DFT results

r2SCAN molecular dynamics predicts that a PKA on the Te sublattice of antimony(III) telluride (Bi2Te3-type, 3 Sb nearest neighbours, 140 atoms, 0 K, lattice fixed at r2SCAN+rVV10, PKA launched about 3° off [000-1], 121° away from a bonded neighbour, passing 2.2 Å from the Sb atom lying 4.8 Å ahead, one run with an 10.9 eV PKA) has a distance of the struck atom from its site (at 7.97 fs) of 0.32 Å, a distance of the struck atom from its site (at 10.77 fs) of 0.43 Å, a distance of the struck atom from its site (at 16.43 fs) of 0.66 Å, a distance of the struck atom from its site (at 25.15 fs) of 0.99 Å, a distance of the struck atom from its site (at 37.32 fs) of 1.44 Å and a distance of the struck atom from its site (at 54.02 fs) of 2.00 Å.

r2SCAN molecular dynamics predicts that a PKA on the Hf sublattice of hafnia (monoclinic P2_1/c baddeleyite structure with a < b < c and β = 99°, CN = 7 (O), 192-atom cell, 0 K, knock-on direction [0.39 -0.19 -1], 57° off aiming at a bonded neighbour, line of flight 1.2 Å from the O atom 3.5 Å in front, one MD trajectory after a 42.8 eV recoil) (remark: may be off, as a trajectory didn't conserve energy well) has a distance of the struck atom from its site (at 9.58 fs) of 0.64 Å, a distance of the struck atom from its site (at 12.94 fs) of 0.86 Å, a distance of the struck atom from its site (at 18.12 fs) of 1.19 Å, a distance of the struck atom from its site (at 27.06 fs) of 1.74 Å, a distance of the struck atom from its site (at 41.68 fs) of 2.52 Å and a distance of the struck atom from its site (at 60.88 fs) of 3.18 Å.